Computed values

| Compound | Space group | Theory | ΔE_f [eV atom⁻¹] | experiment |
|---|---|---|---|---|
| tetragonal Th2AgSb3 | P-4m2 | DFT-PBEsol | -0.6 | - |
| DyPt3Be2 | P6/mmm | DFT-r2SCAN | -1.1 | - |
| K2SbO2(PO4) | Pnma | r²SCAN+rVV10 | -2.2 | - |
| orthorhombic Rb2(NO2)Br | Amm2 | r²SCAN+rVV10 | -1.3 | - |
| tetragonal YRu2Si2 | I4/mmm | DFT-PBE | -0.9 | - |
| rhombohedral HgTl3Bi | R3m | r²SCAN+rVV10 | 0.0 | - |
| ZnF3 | R-3c | DFT-r2SCAN | -1.9 | - |
| KBiSe2 | R-3m | r²SCAN+rVV10 | -0.9 | - |
| NbOCl2 | C2 | r²SCAN+D4 | -2.1 | formation enthalpy -185.1 kcal/mol (298 K) |
| trigonal Sb2SiS3F4 | P31m | r²SCAN+rVV10 | -1.8 | - |
| Ni3H5 | R-3m | DFT-r2SCAN | 0.0 | - |
| monoclinic Y2OsSi2 | C2/m | DFT-r2SCAN | -0.9 | - |
| orthorhombic NbWO2Cl6 | Imm2 | r²SCAN+rVV10 | -1.7 | - |
| LiAl(CN2)2 | Pbcn | r²SCAN+D4 | -0.7 | - |
| orthorhombic WO2Cl2 | Fmm2 | r²SCAN+rVV10 | -1.8 | WO2Cl2 (phase not stated): formation enthalpy -1.62 eV/atom (298 K) |
| NaMg4AlP4 | C2/m | DFT-r2SCAN | -0.7 | - |